Calculations on IrO2 adsorbed on the Ir(211) surface with rev-vdW-DF2 yield a shortest Ir-Ir bond length at the adsorbate/surface interface of 2.61 Å, a d_min(O–Ir), adsorbate O to surface Ir of 2.04 Å and a length of the longest Ir-O bond within the adsorbed species of 1.99 Å.